DFT results

At the GGA-PBEsol level, EuAgTeF (P4/nmm) (+3% uniaxial strain along [110]) shows a unit cell dimension a of 4.272 angstrom, a cell length c of 9.293 angstrom, a density ρ of 7.964 g/cm³, a mean nearest-neighbour (NN) spacing of 2.685 angstrom, a distance from tellurium to the closest atom in its first coordination shell of 2.857 angstrom and a maximum distance from Te to its first-shell neighbors of 2.857 angstrom.